Simulation summary

| Crystal | Space group | Case | Theory | Remark | Total spin magnetic moment of the cell [μ_B] | Largest local magnetic moment (spin contribution) [μ_B] |
|---|---|---|---|---|---|---|
| Cs2Tl2Cl3F3 | R3m | neutral Cs vacancy (12-fold site), 30-atom cell | r2SCAN meta-GGA | doubtful: the moment doesn't fit the electron count, so bands are partly filled on this k-mesh | 0.778 | 0.144 |
| TiSiC2 | Cm, No. 8 | nitrogen-on-carbon substitution (site 8 of 8), 1 in 24 | DFT (PBE) | - | 1 | 0.071 |
| NaIO2F2 | Cmcm | Cd substituting for Na, 1 in 4 | LAK | doubtful: a missing or small moment may come from starting with too little spin, or none | 0.002 | 0.002 |
| Hf3Zr3N4O6 | Cm | V substituting for Hf (site 3 of 3), 11.1% V | r2SCAN+D3(BJ)-ATM | - | 1 | 0.837 |